Calculated properties

## ordered Mg0.75Cd0.25Te in P-43m, #215, Gd incorporated on the Cd sublattice (Gd_Cd), ordered alloy
r²SCAN+rVV10 results
number of unpaired electrons outside 4f shells in charge state +1: 0.0
number of unpaired electrons outside 4f shells in charge state 0: 1

## baddeleyite (zirconia), Se incorporated on the O sublattice (Se_O), charge +1, spin 1/2, on the O site with 3 Zr at a mean 2.09 Å, about C1 symmetry, nucleus: Zr with 6 O at 2.05 to 2.28 Å and 1 Se at 2.54 Å, 2.54 Å from the atom with the most spin
HSE06 results
remark: this charge is never the stable one
quadrupole interaction constant eQV_zz/h for zirconium-91: 32.1 MHz
EFG asymmetry (Vxx − Vyy)/Vzz: 0.84
Voronoi spin population of the atom: 0.029 electrons
s-orbital spin population in the atom's PAW sphere: 0.004 electrons
l = 1 component of the spin population in the atom's PAW sphere: 0.002 electrons
d-projected spin magnetization within the atom's PAW sphere: 0.014 electrons

## pristine (0001) facet of β-phase Si3N4, F atom (bonded to S; one of 5 alike) of intact adsorbed SF6, adsorbed at an areal density of 0.67/nm²
HSE06 ΔSCF on r²SCAN+rVV10 geometries results
remark: its lab check passed, but had no case like this; the surface is metastable, as it has a lower form; at best metastable, as a reacted form is lower; less sure, as electrons probably drifted into a level that the hole pulls down
F 1s binding energy (referenced to the vacuum level of the adsorbate-free surface, calibrated to one measured line): 694.56 eV

## Ge(110) covered by 1 ML F (one per top Ge atom), etch step (*Ge)(*GeF)GeF2 + Br(g) → (*Ge)GeBrF2 + *GeF• (Br• breaking the Ge-Ge chain bond; once the site has reacted with 1 F2), periodic surface cell, 1.36 nm² in area
r²SCAN+rVV10 results
remark: this method missed its lab check on barriers; no saddle was found; semilocal DFT tends to lower or remove radicals' barriers
reaction barrier with respect to the path's starting point: 0.00 eV

## amorphous ternary oxide containing indium and zinc in a mole ratio of 1 to 2, O atom (bonded to 3 In and 1 Zn; 3.09 Å from the defect) at an O vacancy (charge 0; the missing O was bonded to 1 In and 3 Zn; nearest metals Zn at 1.7 Å, Zn at 1.8 Å, In at 2.2 Å, Zn at 2.7 Å and In at 3.0 Å)
LAK on r²SCAN geometries results
remark: such values missed their lab check; a learned potential made the glass; it may ionize in a larger cell; includes a lasting rearrangement of the glass
electric quadrupole coupling constant C_Q of the O-17 nucleus: -2.64 MHz

## adsorbate-free Al(111) surface, ordered monolayer of the carboxylic acid C13H26O2 (R-COOH → RCOO* + ½ H2, R = dodecyl), Γ = 3.63 molecules nm⁻², 1/cell
rev-vdW-DF2 results
remark: this kind of calculation missed its lab check; such changes were mostly too negative; a thicker slab binds a little more weakly
Φ_coated − Φ_uncoated: -1.49 eV

## F interstitial segregant at the (114)[1-10] symmetrical tilt grain boundary in C11b-type WSi2, 1 solute atom per 0.82 nm²
RPBE results
remark: not checked against measurements; on the faces it's nearly two separate defects
Rice-Wang change in cleavage work per impurity atom (negative when embrittling), impurity at its minimum-energy site on either cleaved surface: -4.09 eV

## a single Nb adatom on monolayer 1T-HfS2, unreacted with the surface
HSE06+D3(BJ)//r²SCAN+rVV10 results
remark: the same calculation in r2SCAN+rVV10 missed its lab check
energy released on adsorbing a free atom from vacuum (positive if exothermic): 4.68 eV

## Si–Si bond-breaking reaction in H2O solution between the OH⁻ anion and a corner Si(OH)-Si unit of the H-saturated Si10 cage representing a silicon (111) facet, 3 extra explicit H2O, [etchant] = 1 M, associative pathway
ωB97M-V/SMD//B3LYP-D4 results
remark: this method missed its lab check
G(reactant complex) − G(separated reactants) at 25 °C: -18.1 kJ mol⁻¹
Gibbs free energy of the first transition state (Si-O bond formation and H transfer) relative to the separated reactants at 25 °C: 39.6 kJ mol⁻¹
G(adduct intermediate) − G(separated reactants) at 25 °C: 3.1 kJ mol⁻¹
ΔG(separated reactants → TS2) at 25 °C (H transfer with Si–Si bond breaking): 25.3 kJ mol⁻¹
relative Gibbs energy of the post-reaction complex (25 °C, separated reactants as zero): -83.1 kJ mol⁻¹

## rhodium silicide in Pnma, #62, Cu diffusion by exchange with a vacancy, substitutional on the Si site, paired with a Si vacancy, b < a < c setting
PBEsol on r²SCAN geometries results
remark: not checked against measurements; activation energies built on it missed their lab check
Em along [010]: 0.49 eV
Em (3D), upper bound: 1.76 eV
maximum saddle-point energy of the dopant-moving jumps, with the lowest dopant–vacancy pair as zero: 0.39 eV

## Sn-alloyed polar Pca2₁ ZrO2 with Sn on 6.25% of cation sites, film orientation (111), -2% biaxial strain, Zr30Sn2O64 simulation cell, one quasi-random structure
LDA results
remark: not checked against measurements
a lattice parameter: 5.172 Å
b: 4.976 Å
c-axis length: 4.997 Å

## inward transport of O at the Si-terminated C49-TiSi2(021) surface, axes a < c < b, 1.2 O atoms/nm², from its most stable site up to 2.37 Å deep to that 2.37 to 4.73 Å deep
RPBE on rescaled rev-vdW-DF2 geometries results
remark: not checked against measurements; the real surface would probably be partly covered by its own adatoms; metastable, as a structure with a displaced host atom lies lower
overall energy barrier without zero-point correction: 1.00 eV

## SiO2 on strain-relaxed Si0.25Ge0.75(001), added F atom (bonded to 1 Ge at 1.76 Å; 0.2 Å into the amorphous SiO2 from the interface) at a Ge dangling bond (backed by two Si and one Ge) with added F (charge 0; 0.6 Å into the Si0.25Ge0.75 from the interface) in a stack
HSE06 ΔSCF results
remark: atoms' shifts narrowly missed their lab check; one small model of the interface; the alloy is an ordered stand-in
F 1s BE referenced to the Si0.25Ge0.75 VBM (calibrated to a single experimental peak): 683.75 eV

## monoclinic gallium oxide, vacancy-S pair (V_Ga–S_O), charge 0, spin 1/2, on the Ga site with 4 O at a mean 1.84 Å and the O site with 3 Ga at a mean 1.87 Å, about C1 symmetry, nucleus: Ga with 6 O at 1.95 to 2.13 Å, 3.43 Å from the atom with the most spin
DD-PBE0 on HSE06 geometries results
remark: a lower, rearranged state exists
e²qQ/h for ⁶⁹Ga: -18.6 MHz
Voronoi spin population of the atom: -0.002 electrons

## hydroxylated α-cristobalite SiO2(101) (single silanols, 4.9 OH/nm²), band of the O-H stretch of hydrogen-bonded OH bonded to Hf and Si (one mode per cell) at the reacting site before the step O-HfCl3* + iPrOH → O-HfCl2(OiPr)* + HCl (earlier: HfCl4 binds at O-H and loses Cl as HCl), computational cell 1.6 nm² in area
rev-vdW-DF2 results
mean internuclear distance r of the bonds taking part in the stretch: 0.990 Å

## RuAl(110)/FE-Hf0.5Zr0.5O2(001) (Pca2_1)/RuAl(110) junction at zero bias (short circuit), 8 cation planes thick, ordered alloy, CsCl-type RuAl strained to fit the film, abrupt single-domain model, polarization counted from cubic fluorite, with 1/2 O removed and 1/2 N added for each outermost cation at its top interface, polarized toward the top interface, planes counted from the interface that the polarization points away from
r²SCAN+rVV10 results
remark: not checked against measurements
LDOS at EF (cation plane 7): 0.0054 per eV per cation
LDOS at EF (cation plane 8): 0.10 per eV per cation